Zr2FeCo3 (R-3m, no. 166) by r²SCAN → frequency of the lowest-lying optic mode at the zone centre 125 1/cm, frequency of the highest optical mode at q = 0 neglecting LO–TO splitting 322 1/cm
Sc3Tc (P63/mmc, no. 194) by r²SCAN → frequency of the lowest-lying optic mode at the zone centre -97 1/cm, frequency of the highest optical mode at q = 0 neglecting LO–TO splitting 296 1/cm